DFT results

Within PBEsol on HSE06 geometries, Si on Ge's site next to interstitial H in diamond-cubic Ge in Fd-3m (at the measured lattice, charge 0, spin 1/2, about C3v symmetry, nucleus: Ge with 4 Ge at 2.43 to 2.45 Å, 3.71 Å from the atom with the most spin, mean of 3 alike) (remark: this charge is never the stable one; probably depends on the cell's size; the isotropic part lacks core polarization) is found to have an isotropic ⁷³Ge hyperfine constant of -11.3 MHz and a uniaxial part (A∥ − A_iso)/2 of the Ge-73 hyperfine tensor of 0.10 MHz. A phosphorus–yttrium defect pair (PGe–YGe) in alpha-quartz germanium(IV) oxide in P3121 (charge +1, spin 1/2, about C1 symmetry, nucleus: Ge with 4 O at 1.74 Å, 3.68 Å from the atom with the most spin) was studied in DD-PBE0 on HSE06 geometries (remark: a lower, rearranged state exists; the isotropic part lacks core polarization), where its isotropic ⁷³Ge hyperfine constant equals 0.52 MHz and its uniaxial part (A∥ − A_iso)/2 of the Ge-73 hyperfine tensor equals -0.05 MHz.